Calculated properties

Crystal; Space group; System; Functional; Remark; Result
LaMnIn5; P4/mmm; Cd substituting for In (12-fold site), 1 in 20; DFT-HSE06; -; "density of electronic states g(E) within roughly 0.4 eV on either side of the Fermi level 0.400 states/eV per atom; spin polarization P close to the Fermi level -7.36 %; total spin magnetic moment of the cell 15.14 Bohr magnetons; largest atomic spin magnetic moment 4.124 Bohr magnetons"
TiNi2; P6_3/mmc, no. 194; Al_{Ni} defect (site 1 of 2), on 1 of 24 sublattice sites; DFT-r2SCAN; -; density of electronic states g(E) within roughly 0.4 eV on either side of the Fermi level 1.225 states/eV per atom
Hf2PdAg3; P4mm, no. 99; Au_{Pd} defect, on 1 of 4 sublattice sites; HISS; -; density of electronic states g(E) within roughly 0.4 eV on either side of the Fermi level 0.264 states/eV per atom
HfAgZn; P4/nmm, no. 129; -; DFT-PBEsol; -; density of electronic states g(E) within roughly 0.4 eV on either side of the Fermi level 0.546 states/eV per atom
LaLu5IrTe2; Amm2, no. 38; -; optPBE-vdW; -; density of electronic states g(E) within roughly 0.4 eV on either side of the Fermi level 0.831 states/eV per atom
YFe4Ni8; C2/m, no. 12; -; DFT-PBEsol; doubtful: it relaxed to a cell whose proportions differ from the given one's by over 8%; "density of electronic states g(E) within roughly 0.4 eV on either side of the Fermi level 1.100 states/eV per atom; spin polarization P close to the Fermi level -44.54 %; largest atomic spin magnetic moment 2.343 Bohr magnetons"
Ca2Ir4Ga3Sn; P-4m2, no. 115; neutral Sn_{Ir} defect (site 2 of 3), 30-site supercell; DFT (LDA); -; density of electronic states g(E) within roughly 0.4 eV on either side of the Fermi level 0.443 states/eV per atom
SrAl; Cmcm; -; OFR2; -; density of electronic states g(E) within roughly 0.4 eV on either side of the Fermi level 0.740 states/eV per atom
TiCu2Sb; P4/mmm; -; DFT-HSE06; -; density of electronic states g(E) within roughly 0.4 eV on either side of the Fermi level 0.352 states/eV per atom
TaMoCuAl8; Cm, no. 8; -; r2SCAN-L; -; density of electronic states g(E) within roughly 0.4 eV on either side of the Fermi level 0.244 states/eV per atom
Y3RhZn2; P4/mmm, no. 123; -; SCAN; -; density of electronic states g(E) within roughly 0.4 eV on either side of the Fermi level 0.629 states/eV per atom
Zr2Rh3Si; R-3m, no. 166; As_{Si} defect, on 1 of 4 sublattice sites; r2SCAN+SOC; -; density of electronic states g(E) within roughly 0.4 eV on either side of the Fermi level 0.654 states/eV per atom
fluorite-type PtIn2; -; Cd_{In} defect, on 1 of 16 sublattice sites; DFT (LDA); -; density of electronic states g(E) within roughly 0.4 eV on either side of the Fermi level 0.412 states/eV per atom
La2Cu3Ga4Ge; P-4m2, no. 115; -; r2SCAN+SOC; -; density of electronic states g(E) within roughly 0.4 eV on either side of the Fermi level 0.377 states/eV per atom
Nb2RuPd5; Pbam, no. 55; neutral N_{i} defect, 32-site supercell; r2SCAN+D3(BJ)-ATM; -; density of electronic states g(E) within roughly 0.4 eV on either side of the Fermi level 0.489 states/eV per atom
CuAg2O; C2/m; -; DFT-r2SCAN; -; "density of electronic states g(E) within roughly 0.4 eV on either side of the Fermi level 0.276 states/eV per atom; mixing enthalpy with respect to P-31m Ag3O and P-31m Cu3O 11.96 meV per atom"
Cu3Au-type PdCu3; -; Li_{Cu} defect, doped with 16.7% lithium; MS1; -; density of electronic states g(E) within roughly 0.4 eV on either side of the Fermi level 0.314 states/eV per atom
Ta4Cr3; P6/mmm; neutral Ta vacancy (14-fold site), 28-atom cell; rVV10; -; density of electronic states g(E) within roughly 0.4 eV on either side of the Fermi level 0.897 states/eV per atom
Cu2NiZnTe4; I-42m; Se substituting for Te, 1 in 16; DFT-PBEsol; -; density of electronic states g(E) within roughly 0.4 eV on either side of the Fermi level 0.677 states/eV per atom
Pt4GaSi; P4/mmm; Ge substituting for Ga, 1 in 4; r2SCAN+SOC; doubtful; density of electronic states g(E) within roughly 0.4 eV on either side of the Fermi level 0.232 states/eV per atom
WCo2Ga; P4/mmm, no. 123; neutral Co_{W} defect, 32-site supercell; DFT-HSE06; -; density of electronic states g(E) within roughly 0.4 eV on either side of the Fermi level 0.305 states/eV per atom
CdYCu; P-62m; -; DFT (LDA); -; "density of electronic states g(E) within roughly 0.4 eV on either side of the Fermi level 0.720 states/eV per atom; Γ-point frequency of the computational cell's topmost phonon branch 198.2 1/cm"
VWIr2; P4/mmm; neutral H interstitial, 32-atom cell; optB88-vdW; -; density of electronic states g(E) within roughly 0.4 eV on either side of the Fermi level 0.753 states/eV per atom
Sc4P3Te; P63/mmc; S substituting for P (site 1 of 2), 1 in 18; DFT-HSE06; -; density of electronic states g(E) within roughly 0.4 eV on either side of the Fermi level 0.238 states/eV per atom
NpGe3; P4/mmm, no. 123; -; DFT-HSE06; -; "density of electronic states g(E) within roughly 0.4 eV on either side of the Fermi level 0.408 states/eV per atom; largest atomic spin magnetic moment 3.386 Bohr magnetons"
Hf4TaNbSe6Te6; P1, no. 1; -; r2SCAN+D3(BJ); -; "density of electronic states g(E) within roughly 0.4 eV on either side of the Fermi level 0.389 states/eV per atom; mixing enthalpy with respect to Cm Hf2TaSe3Te3 and Cm Hf2NbSe3Te3 -0.977 meV per atom"
WTiSn2S8; C2/m, no. 12; -; DFT-HSE06; -; density of electronic states g(E) within roughly 0.4 eV on either side of the Fermi level 0.309 states/eV per atom
Zr3TaSe8; -; P_{Se} defect (site 4 of 4) in a sheet, doped with 6.25% phosphorus; DFT-PBEsol; -; density of electronic states g(E) within roughly 0.4 eV on either side of the Fermi level 0.272 states/eV per atom
BaPdAg; P-6m2; Cd substituting for Ag, 1 in 12; DFT-PBEsol; -; density of electronic states g(E) within roughly 0.4 eV on either side of the Fermi level 0.378 states/eV per atom
HfZr2Ti4N7; R3m, no. 160; -; vdW-DF-cx; -; density of electronic states g(E) within roughly 0.4 eV on either side of the Fermi level 0.383 states/eV per atom
Zr4BN2; Cmcm; C substituting for N, 1 in 12; DFT (LDA); -; density of electronic states g(E) within roughly 0.4 eV on either side of the Fermi level 0.464 states/eV per atom
Mn2CoPtNi8; P2/m, no. 10; Al_{Ni} defect (site 2 of 5), doped with 12.5% aluminum; DFT (LDA); -; "density of electronic states g(E) within roughly 0.4 eV on either side of the Fermi level 1.305 states/eV per atom; spin polarization P close to the Fermi level -5.04 %; total spin magnetic moment of the cell 10.23 Bohr magnetons; largest atomic spin magnetic moment 3.086 Bohr magnetons"